Calculated properties

formula & space group & case & functional & remark & result \\
\hline
ZnO in its bulk form & P63mc & etch reaction ZnO(s) + 2 HCl(g) + NMe3(g) → ZnCl2(NMe3)(g) + H2O(g) & HSE06-D3(BJ)//r²SCAN+rVV10 & only r2SCAN+rVV10 has a lab check's verdict & overall reaction energy per atom removed -1.09 eV \\
RuO$_{4}$ adsorption on diamond(100)-(2 × 1) with both dimer atoms each bearing one H & - & molecular adsorption, coverage 0.99 nm⁻² & r²SCAN+rVV10 & the gap nearly closes, so it's sensitive to the cell and method & net Bader charge on the adsorbate -0.22 e; vacuum level shift on adsorption 0.91 eV \\
dissociative attachment of a free electron to RhO(OH) (gas phase, products Rh(OH)⁻ and O) & - & - & r²SCAN-D4//ωB97X-D3(BJ) & not checked against measurements; a ground state's spin is unsure & thermochemical threshold energy at 0 K 3.51 eV \\
β-Si$_{3}$N$_{4}$ & - & Pt in an interstitial position (Pt$_{\mathrm{i}}$), spin magnetic moments of 1 and 0 μB in charge states -1 and -2, respectively & r²SCAN + one-dimensional multiphonon theory with HSE06 coupling & one charge is never the lowest (negative U); such values missed their lab check badly, and real capture can be far faster & direct multiphonon capture cross-section at 300 K (electron capture at charge -1) 4e-20 cm² \\
diamond cubic Si & Fd-3m & N on Si's site next to interstitial N, charge 0, C2 symmetry, atom: one of the defect's two N, with 3 Si as neighbours & DFT (r2SCAN) & - & on-site force constant (stiffest axis, with all other atoms held) 26.7 eV/Å²; on-site force constant (middle axis, with all other atoms held) 21.5 eV/Å²; on-site force constant (softest axis, with all other atoms held) 4.98 eV/Å² \\
monoclinic Rb$_{3}$Cu$_{8}$S$_{6}$ & C2/m & r2SCAN-optimized geometry with lattice parameters b < c < a & HSE06 + Boltzmann transport with a constant relaxation time & the same calculation in r2SCAN missed its lab check on Hall coefficients for a constant mean free path; so anisotropic that a polycrystal's value can lie far from the mean & ordinary weak-field Hall coefficient at 295 K (negative if electron-like) (averaged over directions) -8.79 ×10⁻¹⁰ m³/C \\
amorphous Ta$_{2}$O$_{5}$ with 4.7×10¹⁴ OH/cm² & - & reaction Ru(tmm)(CO)3 → Ru(tmm)(CO)2* + CO (Ru(tmm)(CO)3 = tricarbonyl(trimethylenemethane)ruthenium), lateral cell area 1.27 nm², under 10 Pa of gas & transition-state theory on optB88-vdW//r²SCAN+rVV10 & r2SCAN+rVV10 missed its lab check on sticking probabilities; one patch of a glass that a learned potential made; the slab has a lower form & log10 of the net rate per site in s⁻¹, ignoring competing reactions (150 °C) -8.0; log10 of the net rate per site in s⁻¹, ignoring competing reactions (250 °C) -6.7; log10 of the net rate per site in s⁻¹, ignoring competing reactions (350 °C) -5.7; log10 of the net rate per site in s⁻¹, ignoring competing reactions (450 °C) -5.0 \\
amorphous In-Ga-O with In:Ga = 1:2 & - & O atom (bonded to 2 In and 1 Ga at 1.89 to 2.15 Å), defect-free, melt-quenched sample 1 & HSE06 on r²SCAN geometries & such values missed their lab check; a learned potential made the glass & quadrupole coupling C_Q of ¹⁷O 5.18 MHz \\
V_O + S near the interface of a-HfO$_{2}$ on a-In$_{2}$O$_{3}$ & - & a-In$_{2}$O$_{3}$ side of interface 1, d = 0.6 Å & HISS & one site in one model; a lower structure may be missing; includes a wider rearrangement of the stack; not checked against measurements & binding energy (positive if bound) relative to a free S atom (charge +2 before and after) 2.37 eV \\
amorphous WO3 with 4.1 OH per nm² (a model of tungsten's native oxide) & - & reaction Ru(tmm)(CO)3 → Ru(tmm)(CO)2* + CO (Ru(tmm)(CO)3 = tricarbonyl(trimethylenemethane)ruthenium) at a full inhibitor layer of trimethoxy(propyl)silane (bound by Si(nPr)(OMe)3 + H* → SiC5H13O2* + CH4O; 2.0 per nm²), less one molecule per cell,, 1.46 nm² cell & rev-vdW-DF2//r²SCAN+rVV10 & not checked against measurements; one patch of a glass that a learned potential made & reaction energy (from the separated reactants to the separated products) 1.22 eV \\
tetragonal Pt$_{5}$AlP & P4/mmm & r2SCAN-relaxed structure & r²SCAN + Boltzmann transport with a constant mean free path & this method missed its lab check & apparent carrier density from the size of the mean Hall coefficient at 295 K 0.974 ×10²² cm⁻³; Hall mobility at 295 K per nm of mean free path 1.62 cm²/(V s) \\
InGaZnO$_{4}$ (amorphous) & - & Ga atom (bonded to 4 O; 3.11 Å from the defect) at interstitial H (charge +1; as a hydroxyl; nearest metals In at 2.6 Å, Ga at 2.7 Å, Zn at 2.7 Å, Zn at 2.8 Å and Ga at 3.0 Å) & DFT (r2SCAN) & not checked against measurements; a learned potential made the glass; without the cell's charged background, about 0.2 eV higher per unit of positive charge; with the core hole its sign may differ & initial-state Ga 1s binding-energy shift (relative to its element's mean in the defect-free film) 0.00 eV; initial-state Ga 1s binding-energy shift (relative to the same atom without the defect) 0.15 eV \\